formula, method, remark, result
Ti adatom at a close-packed Nb(110) step, transition-state theory on RPBE with PBEsol's prefactor, the same calculation in r2SCAN+rVV10 missed its lab check on barriers; functionals disagree on its spin; the slab's magnetism may be an artefact, rate per path of hopping on the terrace (25 °C) 9.3e+09 s⁻¹; rate per path of hopping on the terrace (100 °C) 2.6e+10 s⁻¹
a single Sb adatom at an A step (with a square microfacet) of Cu(111), transition-state theory on r2SCAN+rVV10, "this method missed its lab check on barriers; only a scale, as the barrier is under 3 kT", rate per path of hopping on the terrace (25 °C) 2.2e+11 s⁻¹; rate per path of hopping on the terrace (100 °C) 3.3e+11 s⁻¹; rate per path of hopping on the terrace (250 °C) 5.2e+11 s⁻¹; rate per path of hopping on the terrace (400 °C) 6.8e+11 s⁻¹
a single Ti adatom at a close-packed step of Pt(100), transition-state theory on PBEsol with r2SCAN+rVV10's prefactor, "the same calculation in r2SCAN+rVV10 missed its lab check on barriers; the adatom is metastable, as it's lower once it enters or rearranges the surface", rate per path of hopping on the terrace (25 °C) 3.9e-11 s⁻¹; rate per path of hopping on the terrace (100 °C) 1.6e-06 s⁻¹; rate per path of hopping on the terrace (250 °C) 0.30 s⁻¹; rate per path of hopping on the terrace (400 °C) 250 s⁻¹
isolated Co adatom at the B-type step (triangular microfacet) on Zr(0001), transition-state theory on PBEsol, the same calculation in r2SCAN+rVV10 missed its lab check on barriers; a lower route may have been missed; functionals disagree on its spin, rate per path of hopping on the terrace (25 °C) 2e+07 s⁻¹; rate per path of hopping on the terrace (100 °C) 2.3e+08 s⁻¹; rate per path of hopping on the terrace (250 °C) 4e+09 s⁻¹; rate per path of hopping on the terrace (400 °C) 1.9e+10 s⁻¹
isolated Cu adatom at the B-type step (triangular microfacet) on Os(0001), transition-state theory on RPBE with r2SCAN+rVV10's prefactor, the same calculation in r2SCAN+rVV10 missed its lab check on barriers, rate per path of hopping on the terrace (25 °C) 1.1e+10 s⁻¹; rate per path of hopping on the terrace (100 °C) 3.3e+10 s⁻¹; rate per path of hopping on the terrace (250 °C) 1.1e+11 s⁻¹